At the LAK on r2SCAN geometries level, AlAs (F-43m) with Mg on 6.25% of the Al sites (1.4×10²¹ cm⁻³) (periodic array of neutral dopants, at the undoped r2SCAN lattice, no spin-orbit coupling) (remark: not checked against measurements) shows a ratio of free-hole concentration to dopant concentration of 1.
At the HSE06 on r2SCAN geometries level, an O atom (bonded to 2 Ga and 1 Zn; 3.63 Å from the defect) at interstitial H (charge -1; as a hydroxyl; nearest metals Ga at 2.3 Å, Zn at 2.5 Å, Ga at 2.7 Å, Zn at 2.8 Å and Ga at 2.9 Å) in amorphous gallium-zinc oxide (2:1 Ga:Zn) (remark: such values missed their lab check; a learned potential made the glass; metals trap two of the electrons) shows a C_Q(¹⁷O) of 3.90 MHz.
At the r2SCAN meta-GGA level, cleavage through a sheet of Cd on Ru sites in the (0001) plane of Ru (space group P63/mmc) (3.95 Cd per nm² or 1 per 4 primitive cells of the plane, neutral cell, cut between atomic planes 2.13 Å apart, with Cd on the relaxed surface after cleaving) (remark: r2SCAN probably overstates the clean faces' magnetism) shows an E_vac − E_F (of the face with Cd) of 4.72 eV.
According to optB88-vdW on rev-vdW-DF2 geometries, an ordered monolayer of the amine C4H11N (R-NH2 → RNH2*, R = butyl) on bare tetragonal SrTiO3(001), SrO-ended (remark: this kind of calculation missed its lab check) has a packing density with the lower energy per molecule (3.3 vs. 4.95) of 3.30 molecules/nm².
According to optB88-vdW on rev-vdW-DF2 geometries, an ordered monolayer of the thiol C11H24S (R-SH → RS* + ½ H2, R = undecyl) on pristine (110) face of NiAl (remark: this kind of calculation missed its lab check) has a packing density with the lower energy per molecule (3.46 vs. 4.33) of 3.46 molecules/nm².
According to r2SCAN+rVV10, a C atom (in C2H5; bonded to 3 H and C) of the adsorbed product of the step GaEt3 → GaEt2* + Et* on bare TiN(100) (coverage 0.86 per nm²) (remark: the product may have lower forms) has a distance from C to its nearest bonded H neighbour of 1.09 angstrom, a max. C-H bond distance of 1.11 angstrom, a C–C bond length of 1.52 angstrom and a height z (z = 0 at the top heavy atom of the adsorbate-free surface) of 2.7 angstrom.
At the HSE06 hybrid DFT level, C on O's site next to Nb on Zr's site in monoclinic ZrO2 (space group P21/c) (charge -2, spin 1/2, on the O site with 4 Zr at a mean 2.21 Å, about C1 symmetry, nucleus: Zr with 7 O at 2.06 to 2.27 Å, 3.46 Å from the atom with the most spin) (remark: hardly checked against measurements for such a metal; the isotropic part is numerically unsure by about 3 MHz; the isotropic part lacks core polarization) shows a ⁹¹Zr isotropic hyperfine coupling constant of -5.62 MHz.
According to RPBE ΔSCF on r2SCAN+rVV10 geometries, a Cl atom (in Cl5W; bonded to W; Cl-W 2.37 Å) of reacted WCl6 (split into Cl5W (on Co and Si) and Cl (on Si)) on pristine CoSi2(111) terminated by a complete Si–Co–Si triple layer (at a coverage of 0.91/nm²) (remark: its lab check passed, but had no case like this; other products may be lower; a charge-transfer final state, so the main line may lie higher) has an E_B(Cl 2p3/2) (E_F = 0, calibrated to one experimental line) of 197.39 eV.
At the r2SCAN on r2SCAN+rVV10 geometries level, the reaction Si-O + HCl → Si-Cl + H-O of one molecule with one Si-O bond in borosilicate glass with a 4:15 molar ratio of boron to silicon (model composition Si30B8O72) (at the bond giving the lowest saddle point located) (remark: barely checked against measurements; the glass is a bond-switching model; probably about 0.2 eV too low, to judge by coupled cluster on molecules) shows an activation energy relative to the molecule's lowest-energy state next to the bond of 1.09 eV.
At the r2SCAN meta-GGA level, Cl on O's site in amorphous In-Zn oxide (In:Zn = 1:5) (mean over sites) (remark: a learned potential made the glass; not checked against measurements; the sites that gave a value needn't be typical; some of the neutral vacancies are shallow in r2SCAN, and may ionise in a larger cell) shows a Fermi level, counted upwards from the conduction band minimum, at which the ion takes two electrons and parts into a neutral O vacancy and a distant ion (charge +1) of 1.07 eV.
According to LAK on r2SCAN geometries, a Ga atom (bonded to 4 O; 3.00 Å from the defect) at an O vacancy holding one H (charge -1; as H on metal; the missing O was bonded to 3 Ga; nearest metals Ga at 1.7 Å, Ga at 1.9 Å, Ga at 2.1 Å, Ga at 3.1 Å and Ga at 3.3 Å) in amorphous Ga2O3 (remark: such values missed their lab check; a learned potential made the glass; metals trap two of the electrons; includes a lasting rearrangement of the glass) has a ⁷¹Ga quadrupole coupling constant (C_Q) of 20.6 MHz.
At the DD-r2SCAN level, Mg on Al's site next to interstitial H in wurtzite AlN (space group P63mc) (net spin 1 μB at charge -1 and 0 μB at charge -2) (remark: one charge is never the lowest (negative U); the pair isn't bound at some charges) shows a total mass-weighted distortion ΔQ (-1/-2) of 1.53 amu^½ Å and a largest atomic displacement between the -1 and -2 charge states of 0.32 angstrom.